Simulation summary

When substitutional N on the As site at the As-core 90° Shockley partial in boron arsenide (BAs) (F-43m) (Burgers vector 1/6⟨112⟩, line along ⟨110⟩, glide plane (111), core structure: glide set, with the double-period reconstruction, one defect per 13.5 Å of line) is calculated with r2SCAN, the distance from N to its nearest atom (in the bulk, charge 0) is 1.72 Å, the Löwdin charge of N (in the bulk, charge 0) is -0.29 e and the relaxation volume (in the bulk, charge 0) is -18.4 Å³.
When an O atom (neighbours Ga at 1.83 Å (which has 3 O), Zn at 1.96 Å (4 O), In at 2.12 Å (5 O); 3.17 Å from the defect) at an O vacancy holding one H (charge 0; as H on metal; the missing O was bonded to 2 Ga and 1 Zn; nearest metals Ga at 1.7 Å, Zn at 1.9 Å, Ga at 2.3 Å, Zn at 3.0 Å and In at 3.4 Å) in amorphous oxide with a metal composition of In:Ga:Zn = 2:1:2 is calculated with HSE06 on r²SCAN geometries (remark: a learned potential made the glass; it may ionize in a larger cell; this form is never the stable one in HSE06), the net s spin on the atom (in its PAW sphere) is 0.008 electrons and the net p spin on the atom (in its PAW sphere) is 0.042 electrons.